Calculated properties

r²SCAN run on Ca2PdPt intermetallic [Fm-3m] finished: V/N = 21.0 A^3/atom
r²SCAN run on lithium silver magnesium chloride (LiAgMgCl4) [Imma] finished: V/N = 22.0 A^3/atom
r2SCAN+rVV10 run on rubidium lutetium scandium sulfide (Rb2LuScS4) [P-3m1] finished: V/N = 24.8 A^3/atom
r²SCAN run on TiPt2 intermetallic [Immm] finished: V/N = 15.2 A^3/atom